Simulation summary

crystal & space group & system & theory & result & lab value \\
\hline
CrO & P42/mmc & -1.6% biaxial strain in the (001) plane & r2SCAN meta-GGA & max. atomic spin moment m$_s$ 3.374 Bohr magnetons; E(ε) − E(0) 3.727 meV per atom; average in-plane normal stress (+ tensile, − compressive) -2.908 GPa & - \\
BaV3O8 & P21/m & - & r2SCAN meta-GGA & max. atomic spin moment m$_s$ 0.866 Bohr magnetons & - \\
V$_2$GeO$_6$ & C2/m & spins alternating (010) planes & HSE06 hybrid DFT & max. atomic spin moment m$_s$ 0.957 Bohr magnetons & - \\
Ba$_4$IrO$_6$ & R$\bar{3}$c & - & GGA-PBEsol & max. atomic spin moment m$_s$ 0.538 Bohr magnetons & - \\
CdMnSSe & Pmm2 & spins alternating (110) planes & HSE06 hybrid DFT & max. atomic spin moment m$_s$ 4.376 Bohr magnetons & - \\
NiOF$_3$ & C2/m & - & r2SCAN+rVV10 & max. atomic spin moment m$_s$ 2.047 Bohr magnetons & - \\
Cs$_2$MnF$_2$Br$_4$ & I4/mmm & - & GAM & max. atomic spin moment m$_s$ 3.239 Bohr magnetons & - \\
BiCrI$_6$ & C2 & - & optB88-vdW+U & max. atomic spin moment m$_s$ 3.306 Bohr magnetons & - \\
MoF3 & Pm-3m & - & WC & max. atomic spin moment m$_s$ 2.005 Bohr magnetons & MoF3 (distorted ReO3 type, R-3c): ordered moment = 3 μB (for Mo) \\
HfVO$_4$ & C2/m & - & GGA-PBEsol & max. atomic spin moment m$_s$ 0.964 Bohr magnetons & - \\
CoCrCl$_6$ & R$\bar{3}$ & - & HSE03 & max. atomic spin moment m$_s$ 2.845 Bohr magnetons & - \\
TaMnIr$_2$ & P4/mmm & spins up-up-down & DFT-LDA & max. atomic spin moment m$_s$ 1.774 Bohr magnetons & - \\
Cu$_2$NiO$_2$ & C2/c & spins parallel & DFT-LDA & max. atomic spin moment m$_s$ 1.289 Bohr magnetons & - \\
Na2AuCoO4 & Pm & - & r2SCANh & max. atomic spin moment m$_s$ 1.762 Bohr magnetons & - \\
CeZrSbO6 & P312 & - & M06-SX & max. atomic spin moment m$_s$ 0.998 Bohr magnetons & - \\
VGaF3 & Pm-3m & -2% biaxial strain in the (001) plane & r2SCAN meta-GGA & max. atomic spin moment m$_s$ 2.336 Bohr magnetons; E(ε) − E(0) 7.180 meV per atom; average in-plane normal stress (+ tensile, − compressive) -4.318 GPa & - \\